{"formula": "otherwise H-passivated 4H-SiC(0001) surface with bilayer-high steps", "case": "reaction C2H4(g) → C2H4* (addition to dangling bonds; one C atom bonds to each site) at an atom of a step's edge and a top atom bonded to it (bare C and bare Si), cell cross-section 2.62 nm² parallel to the surface", "xc": "ωB97M-V//r2SCAN+rVV10", "remark": "not checked against measurements", "adsorption energy before reaction (negative if bound) [eV]": -0.70, "reaction energy (from the separated reactants to the product) [eV]": -2.62}
{"formula": "amorphous In-Ga-Zn oxide (In:Ga:Zn = 2:1:3)", "case": "O atom (neighbours Zn at 1.93 Å (which has 5 O), In at 2.03 Å (4 O), In at 2.08 Å (5 O); 3.21 Å from the defect) at an O vacancy (charge +1; the missing O was bonded to 1 In and 2 Zn; nearest metals Zn at 1.5 Å, In at 2.0 Å, Zn at 2.6 Å, Zn at 3.3 Å and Zn at 3.4 Å)", "xc": "HSE06 on r2SCAN geometries", "remark": "a learned potential made the glass; it may ionize in a larger cell; this form is never the stable one in HSE06", "net s spin on the atom (in its PAW sphere) [electrons]": 0.007, "net p spin on the atom (in its PAW sphere) [electrons]": 0.065}
{"formula": "elementary step SiH3Cl* + * → SiH3* + Cl* on tetragonal MoSi2(112) with Si termination", "xc": "RPBE//rev-vdW-DF2", "remark": "the reactant is unbound in this method, so this means little", "activation barrier from the adsorbed reactant [eV]": 0.52}
{"formula": "a-InGaZnO (In:Ga:Zn = 4:1:1)", "case": "O atom (bonded to 3 In and 1 Zn; 2.80 Å from the defect) at an O vacancy (charge +2; the missing O was bonded to 3 In and 1 Zn; nearest metals In at 2.3 Å, In at 2.4 Å, In at 2.4 Å, Zn at 2.7 Å and Ga at 3.6 Å)", "xc": "r²SCAN", "remark": "such values missed their lab check; a learned potential made the glass; includes a lasting rearrangement of the glass", "quadrupole coupling C_Q of ¹⁷O [MHz]": -3.86, "field-gradient asymmetry η": 0.36}
{"formula": "gaseous PbH4", "case": "name: lead tetrahydride", "xc": "ωB97X-D3(BJ)", "Pb-H distance (center to ligand) [Å]": 1.742, "smallest H-Pb-H angle [degrees]": 109, "largest H-Pb-H angle [degrees]": 110}
{"formula": "GaN (gallium nitride)", "sg": "P63mc", "case": "ordered alloy with Cd substituting for 1 of 8 Ga atoms, wurtzite phase, neutral Ga7CdN8 cell with P3m1 symmetry, sheared on the (10-10) plane in the [-12-10] direction, all other stresses relaxed to zero", "xc": "r²SCAN", "remark": "run without spin, though a magnetic state lies lower at the highest stress", "true shear stress (at 1.4% shear strain) [GPa]": 1.10, "true shear stress (at 3.5% shear strain) [GPa]": 2.75, "true shear stress (at 7% shear strain) [GPa]": 5.46, "true shear stress (at 10.5% shear strain) [GPa]": 8.12, "true shear stress (at 14% shear strain) [GPa]": 10.7, "true shear stress (at 17.5% shear strain) [GPa]": 12.9}
{"formula": "reaction CH2CHCHCO* + O* → CHCHCHCO* + OH* on the Rh(211) surface", "xc": "r2SCAN+rVV10//rev-vdW-DF2", "remark": "not checked against measurements; the slab's lower magnetic state isn't used", "reaction energy (each species adsorbed separately) [eV]": -0.33}
{"formula": "TiN(100) (clean surface)", "case": "tricarbonyl(trimethylenemethane)ruthenium adsorbed on a full inhibitor layer of benzenethiol (bound by PhSH → C6H5S* + ½ H2; 2.8 per nm²), less one molecule per cell,, 1.78 nm² slab cell, gas phase at 10 Pa", "xc": "transition-state theory on optB88-vdW//r2SCAN+rVV10", "remark": "not checked against measurements; its electronic state is in doubt; with estimated vibrations", "log10 of the equilibrium fractional coverage by the intact molecule, ignoring reactions (250 °C)": -4.0}
{"formula": "gas-phase reaction AlH2(acac) → AlH(CH3C(O)CHC(CH2)O) + H2", "case": "acac: acetylacetonate", "xc": "PBE0-D3(BJ)", "remark": "the same calculation in ωB97M-V missed its lab check on main-group barriers", "activation enthalpy at 298 K (one step) [kJ/mol]": 184.9, "activation entropy at 298 K and 1 bar (one step) [J/(mol K)]": -17}
{"formula": "dissociation step O2(a) → 2 O(a) over Ru(10-15) with an adlayer of 5.9 C2H5 per nm²", "case": "1.35 nm² of surface per periodic cell", "xc": "rev-vdW-DF2", "remark": "this method missed its lab check on clean surfaces' barriers; the layer rearranges into a lower form than its reference; the layer has a lower arrangement that the search missed; the layer rearranges into a higher form than its reference, and a lower one may exist; the search may have missed a lower arrangement of the layer", "reverse activation barrier from the separately adsorbed products [eV]": 3.56}
{"formula": "Lu3Cu4Ge4 (lutetium copper germanide)", "sg": "Immm", "case": "a is the shortest and c the longest lattice vector", "xc": "r²SCAN", "lattice constant a [Å]": 4.101, "lattice constant b [Å]": 6.564, "lattice constant c [Å]": 13.604}
{"formula": "a-InGaZnO (In:Ga:Zn = 10:1:1)", "case": "Ga atom (neighbours O at 1.81, 1.85, 1.85 and 1.92 Å; nearest metal Zn at 2.75 Å; 3.08 Å from the defect) at interstitial H (charge 0; as H on metal; nearest metals Zn at 1.8 Å, In at 2.4 Å, Ga at 2.7 Å, In at 3.0 Å and Ga at 3.1 Å)", "xc": "HSE06 on r2SCAN geometries", "remark": "a learned potential made the glass; this form is never the stable one in HSE06", "net s spin on the atom (in its PAW sphere) [electrons]": -0.002, "net p spin on the atom (in its PAW sphere) [electrons]": -0.002, "net d spin on the atom (in its PAW sphere) [electrons]": 0.001}
{"formula": "product complex of the gas-phase oxygen transfer Ir(EtCp) + N2O → IrO(EtCp) + N2", "case": "total spin 1", "xc": "PBE0-D3(BJ)//ωB97X-D3(BJ)", "remark": "not checked against measurements; strong spin-orbit coupling is left out", "enthalpy at 298 K relative to the separated reactants [kJ/mol]": -347.0}
{"formula": "hydroxylated monoclinic HfO2(-111) surface (2.3 terminal OH/nm², 2.3 bridging OH/nm²)", "case": "N atom (in C9H24HfN3O3; bonded to 2 C and Hf, and to Hf of the surface; one of 2 alike) of the adsorbed product of the step O-Hf(NEtMe)3* + O3 → O-Hf(NEtMe)2(NMeCHMe-OOOH)* (earlier: Hf(NEtMe)4 binds at O-H and loses NEtMe as HNEtMe), adsorbed at a surface density of 0.76 × 10¹⁴ per cm²", "xc": "PBEsol ΔSCF on r2SCAN+rVV10 geometries", "remark": "not checked against measurements; the product may have lower forms", "core-level N 1s binding-energy shift (relative to N bonded to 2 C and Hf in gaseous Hf(NEtMe)4) [eV]": 0.41}
{"formula": "wurtzite AlN", "case": "C-for-N substitution, charge +1, spin 1, about C1 symmetry, nucleus: Al with 3 N at 1.85 Å and 1 C at 2.15 Å, 2.15 Å from the atom with the most spin", "xc": "PBEsol on HSE06 geometries", "remark": "the isotropic part lacks core polarization", "isotropic ²⁷Al hyperfine coupling a [MHz]": -3.27, "axial ²⁷Al hyperfine coupling b (A∥ = a + 2b) [MHz]": 6.54}
{"formula": "otherwise H-saturated Si(111)", "case": "reaction SiH4(g) → SiH3* + H* (dissociative adsorption) at two neighbouring top atoms (bare Si and bare Si), cell cross-section 1.15 nm² parallel to the surface", "xc": "r2SCAN+rVV10", "Si-Si distance at the transition state (a bond that the reaction forms) [Å]": 3.35, "H-Si distance at the transition state (a bond that the reaction forms) [Å]": 1.85, "Si-H distance at the transition state (a bond that the reaction breaks) [Å]": 1.60, "lower bound on the transition state's imaginary frequency [cm-1]": 63}
{"formula": "the gas-phase dissociative ionization e⁻ + In(dmp) → In + dmp⁺ (rearranged) + 2 e⁻", "case": "dmp: 3-dimethylaminopropyl", "xc": "PBE0-D3(BJ)//ωB97X-D3(BJ)", "remark": "not checked against measurements", "thermochemical threshold energy at 0 K [eV]": 7.42}
{"formula": "InGaZnO4 with an amorphous structure", "case": "In atom (bonded to 5 O; 2.94 Å from the defect) at interstitial H (charge +1; as a hydroxyl; nearest metals Zn at 2.2 Å, Zn at 2.4 Å, Zn at 2.7 Å, In at 2.7 Å and In at 2.9 Å)", "xc": "r²SCAN", "remark": "such values missed their lab check, which had only other elements; a learned potential made the glass; the sign means little, as η is near 1", "quadrupole coupling C_Q of ¹¹⁵In [MHz]": 219, "field-gradient asymmetry η": 0.92}
{"formula": "an antiparallel bilayer of SnS2 on GaS in AbbA CbA stacking", "case": "sites lettered from the bottom, anions in capitals, strained to a common lattice", "xc": "LDA", "remark": "not checked against measurements", "energy relative to AbbA BaC stacking [meV per unit cell]": -1.48, "interlayer spacing between the facing atomic planes [Å]": 2.885, "electrostatic potential step (vacuum above minus below) [mV]": -45.8, "interlayer shear mode of rigid layers [cm-1]": 19.8, "interlayer breathing mode of rigid layers [cm-1]": 31.0}
{"formula": "P42/nmc tetragonal ZrO2, Be on 6.25% of cation sites, compensating O vacancies on 3.12% of O sites", "case": "cell and ions relaxed to zero stress, single Zr30Be2O62 SQS cell", "xc": "r2SCAN+rVV10", "volume per cation site [Å³]": 33.23}
{"formula": "the reaction Ir(C2H4)2Cp(g) → Ir(s) + 23/4 C(s) + 13/4 CH4(g)", "xc": "r2SCAN+rVV10//rev-vdW-DF2", "remark": "this method missed its lab check, putting depositions too far uphill", "electronic reaction energy [eV]": -5.27, "reaction free energy with each gas at 1 bar (200 °C) [eV]": -6.58, "reaction free energy with each gas at 1 bar (300 °C) [eV]": -6.82, "reaction free energy with each gas at 1 bar (400 °C) [eV]": -7.06}
{"formula": "reaction Ti(N(CH3)2)2* → Ti(CH3NCH2)(N(CH3)2)* + H* on Si-terminated C49-TiSi2(021) (axes a < c < b)", "xc": "optB88-vdW//rev-vdW-DF2", "remark": "this method puts whole depositions too far uphill", "reaction energy (each species adsorbed separately) [eV]": 0.02}
{"formula": "polar tetragonal (P4mm) BaTiO3(001) slab between the (001) faces of two short-circuited platinum electrodes", "case": "single-domain TiO2-terminated slab at -2% biaxial misfit strain, 17 cation layers thick, fcc Pt constrained to the slab's in-plane lattice, abrupt contacts", "xc": "PBEsol on r2SCAN+rVV10 geometries", "remark": "the same calculation in HSE06 missed its lab check; sensitive to the k-mesh; carriers spilled into the film in r2SCAN+rVV10, so barriers and fields reflect a pinned band edge, not the interface", "electron barrier (interface that the polarization points away from) [eV]": 0.39, "electron barrier (interface that the polarization points toward) [eV]": -0.27, "hole barrier (interface that the polarization points away from) [eV]": 1.46, "hole barrier (interface that the polarization points toward) [eV]": 2.13}
{"formula": "an isolated pair of neutral Na and Ta atoms", "case": "lowest electronic state found, the interaction energy over the bare nuclei's repulsion", "xc": "scalar-relativistic r2SCAN", "remark": "not checked against measurements", "screening function (0.6 Å apart)": 0.0329, "screening function (0.7 Å apart)": 0.0219, "screening function (0.8 Å apart)": 0.0152}
{"formula": "Mo", "sg": "Im-3m", "case": "isolated 2.9 nm thick (110) slab, slab of 13 atomic layers, ordered N adlayer (7.1 atoms/nm²) on the top surface", "xc": "PBEsol on rescaled r2SCAN geometries", "remark": "this method missed its lab check on elements' work functions", "work function (mean of the top and bottom faces) [eV]": 5.10}
{"formula": "bare RuAl(110)", "case": "C atom (in CH3; bonded to 3 H, and to Al and 2 Ru of the surface) of reacted GaMe3 (split into CH3Ga (on Ru), CH3 (on Ru) and CH3 (on Al and Ru)), coverage 1.00 per nm²", "xc": "r2SCAN ΔSCF on r2SCAN+rVV10 geometries", "remark": "its lab check passed, but had no case like this; other products may be lower", "core-level C 1s binding energy (from the Fermi level, calibrated to one measured line) [eV]": 284.18}
{"formula": "β-Si3N4", "case": "interstitial Au atom, lowest-energy structure taken separately for each charge", "xc": "HSE06", "remark": "the supercell may bias an open shell's anisotropy; not checked against measurements", "transition level above the valence band top at a hydrostatic volume change of -1.5% (+1/0) [eV]": 3.309, "transition level above the valence band top at a hydrostatic volume change of +1.5% (+1/0) [eV]": 3.284, "transition level above the valence band top at -2% biaxial strain in the (001) plane (+1/0) [eV]": 3.309, "transition level above the valence band top at +2% biaxial strain in the (001) plane (+1/0) [eV]": 3.263, "transition level above the valence band top at -1% strain under uniaxial stress along [100] (+1/0) [eV]": 3.293, "transition level above the valence band top at +1% strain under uniaxial stress along [100] (+1/0) [eV]": 3.287}
{"formula": "isolated Mg⁰–Mn⁰ atom pair", "case": "spin treatment: unrestricted, state: lowest found", "xc": "scalar-relativistic r2SCAN", "expectation value of S² (1 Å apart)": 1.50, "expectation value of S² (1.1 Å apart)": 0.78, "expectation value of S² (1.2 Å apart)": 3.80, "expectation value of S² (1.3 Å apart)": 3.94, "expectation value of S² (1.4 Å apart)": 4.07, "expectation value of S² (1.5 Å apart)": 4.17}
{"formula": "SrTiO3 perovskite (1 Zn_Ti + 1 O vacancy per 4 f.u.)", "case": "minimum-energy configuration among those sampled, fully optimized, Cm symmetry, a ≤ b ≤ c in pseudocubic notation", "xc": "PBEsol", "remark": "the same calculation in r2SCAN+rVV10 missed its lab check; the cell is polar, so this may be a frozen ferroelectric's response; omits the quantum motion that keeps real SrTiO3 non-polar", "soft-mode frequency along a [cm-1]": 79, "soft-mode frequency along b [cm-1]": 70, "soft-mode frequency along c [cm-1]": 79, "soft-mode share of the ionic permittivity along a": 0.14, "soft-mode share of the ionic permittivity along b": 0.28, "soft-mode share of the ionic permittivity along c": 0.15}
{"formula": "gas-phase dissociative ionization e⁻ + ZnCl(OPh) → Zn(OPh)⁺ + Cl + 2 e⁻", "xc": "r2SCAN-D4//ωB97X-D3(BJ)", "remark": "not checked against measurements; a ground state's spin is unsure", "thermochemical threshold energy at 0 K [eV]": 11.91}
{"formula": "Sc-substituted wurtzite AlN (27.1% cation-site substitution)", "case": "(0001) film, equibiaxial strain +1%, one SQS realization, cell contents Al35Sc13N48", "xc": "r2SCAN+rVV10", "remark": "not checked against measurements", "longitudinal sound speed along c at open circuit [km/s]": 9.07}
{"formula": "OH-terminated MgO(111) (initial bridging hydroxyl density 13.1 nm⁻²) with HF adsorbed at a coverage of 6.6 nm⁻²", "case": "removal of one surface atom as H2O(g), simulation cell with a 0.92 nm² cross-section parallel to the surface", "xc": "HSE06//r2SCAN+rVV10", "remark": "not checked against measurements; a rebuilt layer, which a real surface needn't reach; an upper bound", "removal energy (at the easiest site found, with any ligands taken from the surface) [eV]": 0.61}